Within scalar-relativistic r2SCAN, an isolated pair of neutral Nb and Os atoms (lowest electronic state found, positive if the Os end is positive) is found to have an electric dipole moment μ(r = 0.8 Å) of -3.58 D, an electric dipole moment μ(r = 0.9 Å) of -2.88 D, an electric dipole moment μ(r = 1 Å) of -3.10 D, an electric dipole moment μ(r = 1.1 Å) of -3.27 D, an electric dipole moment μ(r = 1.2 Å) of -1.19 D and an electric dipole moment μ(r = 1.3 Å) of -1.20 D.